DFT results

We ran DFT-HSE06 on As on N's site next to Ca on Ga's site in wurtzite GaN (P63mc) (in its lowest form at each charge) (remark: a charge isn't stable at this strain; not checked against measurements) and found that its ε(+2/+1) − E_VBM at +2% biaxial (001) strain is 0.416 eV.